the gas-phase abstraction Cu(P(CH3)3)Cp + NH2 → Cu(P(CH2)(CH3)2)Cp + NH3 was studied in transition-state theory with Eckart tunneling on ωB97M-V//ωB97X-D3(BJ) (remark: not checked against measurements; overstated, as the saddle lies below the reactants), where its log10 of the rate constant in cm³ molecule⁻¹ s⁻¹ (100 °C, high-pressure limit) equals -13.6, its log10 of the rate constant in cm³ molecule⁻¹ s⁻¹ (200 °C, high-pressure limit) equals -13.6, its log10 of the rate constant in cm³ molecule⁻¹ s⁻¹ (300 °C, high-pressure limit) equals -13.6 and its log10 of the rate constant in cm³ molecule⁻¹ s⁻¹ (400 °C, high-pressure limit) equals -13.6. Within transition-state theory with Eckart tunneling on r2SCAN-D4//ωB97X-D3(BJ), the gas-phase proton-transfer reaction Ta(CH₃)₃ClF + HF → Ta(CH₃)₃F₂ + HCl (remark: the same calculation in ωB97M-V missed its lab check on rates) is found to have a log10 of the rate constant in cm³ molecule⁻¹ s⁻¹ (100 °C, high-pressure limit) of -15.0, a log10 of the rate constant in cm³ molecule⁻¹ s⁻¹ (200 °C, high-pressure limit) of -14.7, a log10 of the rate constant in cm³ molecule⁻¹ s⁻¹ (300 °C, high-pressure limit) of -14.4 and a log10 of the rate constant in cm³ molecule⁻¹ s⁻¹ (400 °C, high-pressure limit) of -14.2.